Ga on CdTe(001)
functional: r2SCAN with HSE06 band edges
remark: this method failed a lab check: a barrier's change between two contacts on one III–V crystal; this method failed a lab check: a barrier's change between two nitrides or other such compounds on Si or Ge
n-type Schottky barrier height: 0.248 eV
p-type Schottky barrier height: 0.995 eV

P-62m Yb3Si5(10-10) on P-3m1 La2O2S(0001)
functional: r2SCAN+rVV10 with HSE06 band edges
remark: this method failed a lab check: a barrier's change between two metals on one substrate
n-type Schottky barrier height: 1.22 eV
p-type Schottky barrier height: 2.86 eV

1L PdSe2 supported on NiSi2(111)
functional: r2SCAN+rVV10 with HSE06 band edges
remark: the sheet didn't stay whole; this method failed a lab check: a barrier's change between two contacts, against spectra
n-type Schottky barrier height: 0.962 eV
p-type Schottky barrier height: 1.28 eV

GdSi2 on Si(110)
functional: r2SCAN with HSE06 band edges
remark: 4f levels left out
n-type Schottky barrier height: 0.764 eV
p-type Schottky barrier height: 0.355 eV
measured: GdSi2 on Si: Schottky barrier for electrons = 0.37 eV (n-type), Schottky barrier for holes = 0.67 eV (film, (100) face, p-type Si, single-crystal orthorhombic epitaxial silicide)

Ru(0001)/SbI3(0001) interface
functional: r2SCAN+rVV10 with HSE06 band edges
remark: this method failed a lab check: a barrier's change between two metals on one substrate
n-type Schottky barrier height: 0.481 eV
p-type Schottky barrier height: 1.71 eV

film of a-SiO1.45N0.36 on GaN
functional: r2SCAN with hybrid band edges
remark: a learned potential made the glass; this method failed a lab check: barrier for electrons
band offset CBM(Si1O1.45N0.36) − CBM(GaN): 3.62 eV

Sb(01-15)/SrCaSi(001) interface, coincidence cell 2
functional: r2SCAN+rVV10 with HSE06 band edges
remark: this method failed a lab check: a barrier's change between two metals on one substrate
n-type Schottky barrier height: 0.450 eV
p-type Schottky barrier height: 0.391 eV

LaCuO3(01-12)/PdSe(001) interface
functional: r2SCAN+rVV10 with HSE06 band edges
remark: this method failed a lab check: a barrier's change between two metals on one substrate
n-type Schottky barrier height: 0.409 eV
p-type Schottky barrier height: 0.499 eV